Within ωB97M-V/SMD//B3LYP-D4 with 12 explicit outer waters plus a DLPNO-CCSD(T) correction found without them, the dissociation of aqueous [MoO2(O2)(H2O)2] into [MoO2(O2)(OH)]⁻, H⁺ and H2O (ligand, in any protonation state: peroxide) (remark: the same calculation in ωB97M-V/SMD missed its lab check; the method's mean absolute error on like measurements is 1.9 log units) is found to have an ionisation constant pKa at 25 °C of 3.5.